Calculated properties

[one-shot HSE06 on r2SCAN+rVV10 orbitals and geometries] free-standing (111) slab of polar orthorhombic (Pca21) HfO2 with 5 cation layers, polar axis along c, 2 O per surface replaced by 2 F each, per 45 Å² cell (remark: not checked against measurements; it may have no barrier to the lower form; only metastable): Δ(E_vac − E_VBM) relative to the bare film (bulk VBM, mean of the two faces) = 1.67 eV
[one-shot HSE06 on r2SCAN+rVV10 orbitals and geometries] unsupported 6-cation-layer Hf0.5Zr0.5O2 (100) slab cleaved from the monoclinic P21/c phase, cations ordered in alternating Hf and Zr planes, 1 HCl per surface, in-plane cell area 27 Å² (remark: not checked against measurements; sensitive to the arrangement of H): Δ(E_vac − E_VBM) relative to the bare film (bulk VBM, mean of the two faces) = 0.87 eV
[one-shot HSE06 on r2SCAN+rVV10 orbitals and geometries] a free-standing (110) film of 8 cation layers cut from polar orthorhombic (Pca21) ZrO2, polar axis c, with 1 H2O taken up on each face per 37 Å² cell (remark: not checked against measurements; sensitive to the arrangement of H): Δ(E_vac − E_VBM) relative to the bare film (bulk VBM, mean of the two faces) = 0.27 eV